Simulation summary

HSE06 (relaxed in HSE06) predicts that hydrogen interstitial defect in amorphous In-Ga-Mg oxide of metal composition In:Ga:Mg = 1:1:1 (number of atoms: 154, sample index: 2) (remark: a learned potential made the glass; the activation energy is too high, to judge by measurements on In-Ga-Zn oxides) has a long-range migration barrier from the deepest site (charge +1) of 1.09 eV.
HISS gives hydrogen interstitial defect in amorphous In-Al-Zn oxide of metal composition In:Al:Zn = 3:1:2 (number of atoms: 154, sample index: 4) (remark: a learned potential made the glass; the activation energy is too high, to judge by measurements on In-Ga-Zn oxides) a long-range migration barrier from the deepest site (charge +1) of 1.38 eV.